DFT results

Crystal & Space group & Case & Functional & Remark & Result \\
\hline
monoclinic As2Se3 & P21/c & Co_{i} center & DD-RSH-CAM & - & nearest-neighbor Co-Se distance (charge state +2) 2.62 angstrom; nearest-neighbor Co-Se distance (charge state +1) 2.59 angstrom; nearest-neighbor Co-Se distance (charge state 0) 2.41 angstrom; nearest-neighbor Co-Se distance (charge state -1) 2.43 angstrom \\
clean AlN(10-10) & - & F atom (in C5H2F5O2; bonded to C; one of 4 alike) of reacted hexafluoroacetylacetone (enol) (split into C5H2F5O2 (on Al and N) and F (on Al)), adsorbed at an areal density of 1.08/nm² & r2SCAN ΔSCF on r2SCAN+rVV10 geometries & its lab check passed, but had no case like this; other products may be lower & F 1s binding energy (referenced to the vacuum level of the adsorbate-free surface, calibrated to one measured line) 693.42 eV \\
the reactant complex of the gas-phase protolysis IrClF5 + HCl → IrCl2F4 + HF & - & quartet & PW6B95-D3(BJ)//ωB97X-D3(BJ) & not checked against measurements; strong spin-orbit coupling is left out & relative enthalpy ΔH at 298 K (isolated reactants taken as zero) 6.1 kJ/mol \\
bare InAs(110) & - & band of the antisymmetric deformation of CH3 bonded to Si (mixed with the antisymmetric deformation of CH3 bonded to N; 7 modes per cell) at the reacting site after the step SiMe3(NMe2) → SiMe3* + NMe2*, 1.6 nm² surface cell & PBEsol & not checked against measurements; the product may have lower forms; rough, from few k-points & in-plane IR intensity per cell (x + y) 110 km/mol \\
H/4H-SiC(0001) at a coverage of one H on every surface Si site & - & etch step (*C)3Si• + IF5(g) → (*C)3SiF + IF4(g) (the dangling bond taking F from IF5), cell area 0.98 nm² & RPBE//r2SCAN+rVV10 & not checked against measurements; on the hexagonally stacked one of this polytype's two terraces & pre-reaction adsorption energy (negative = favorable) 0.07 eV; ΔE (separated reactants → separated products) -2.63 eV; adsorbed product complex energy with respect to the isolated reactants -2.61 eV; energy required to desorb the volatile reaction product -0.02 eV \\
an extra Co atom in amorphous Ge2As3Se5 & - & charge +1, mean over cells' lowest sites & r2SCAN & a learned potential made the glass; the guest binds to a flaw of the glass in some cells & Bader charge on the Co atom 0.54 e; total magnetic moment 2 μB \\
shorted capacitor of wurtzite Al0.67Sc0.33N (0001) on Al(111) and under Ru(0001) & - & 8 cation planes thick, ordered alloy with zigzag chains of the rarer cation, fcc Al and hcp Ru strained to fit the film, abrupt single-domain model, polarized toward the top interface, at the interface that the polarization points toward & r2SCAN+rVV10 & not checked against measurements; an electrode reconstructed & number of contacts per unit area between film Al and electrode Ru atoms 15.7 per nm²; min. contact length (film Al to electrode Ru) 2.60 angstrom; average contact length d_avg from aluminum in the film to ruthenium in the electrode 2.86 angstrom; number of contacts per unit area between film Sc and electrode Ru atoms 14.5 per nm²; min. contact length (film Sc to electrode Ru) 2.76 angstrom; average contact length d_avg from scandium in the film to ruthenium in the electrode 3.23 angstrom \\
a-SiO2 with OH:Si = 1:6 (Si36O75H6 cell) & - & reaction Si-O + CH3OH → Si-OCH3 + H-O of one molecule with one Si-O bond, one representative site, d(Si–O) = 1.64 Å, ∠Si–O–Si = 132°, attacked Si bound to 4 O, leaving O to 2 Si & PBE0-D3(BJ) on r2SCAN+rVV10 geometries & the glass is a bond-switching model & calculated supercell bandgap at the Γ point prior to insertion of the molecule 8.26 eV; calculated cell bandgap at the Γ point with the molecule adjacent, prior to reaction 6.71 eV; calculated product-state energy gap of the cell at the Gamma point 7.38 eV \\